First-principles data

## hydroxylated α-cristobalite SiO₂(101) with 4.9 single silanols per nm², reaction O-GaEt2* + H2O → O-GaEt(OH)* + C2H6 (co-reactant's ligand exchange; following O-H* + GaEt3 → O-GaEt2* + C2H6; the grafted Ga is bonded to one O and one OH of the surface), lateral cell area of 1.63 nm²
HSE06-D3(BJ)//r²SCAN+rVV10 results
remark: r2SCAN+rVV10 missed its lab check on barriers
Ea (relative to the adsorbed state): 1.24 eV
relative energy of the transition state (zero = separated reactants): 0.34 eV
energy barrier of the reverse surface reaction, from adsorbed products: 1.22 eV

## otherwise bare Si(001)-(2×1), reaction GeH2C4H9* → GeH2* + H* + CH2C(CH3)2(g) (β-hydride elimination; the group's β H atom goes to a surface Si atom that is three or more bonds from its site) at the two atoms of one dimer (Si-GeH2C4H9 and Si-H), lateral cell area of 2.36 nm²
rev-vdW-DF2//r²SCAN+rVV10 results
remark: not checked against measurements; a lower path may exist; the saddle covers only part of the step
Ea from the start of the path: 0.90 eV
energy barrier of the reverse surface reaction, from adsorbed products: 0.06 eV
overall barrier height, largest energy difference between any state and a later, higher one, counting desorption: 1.92 eV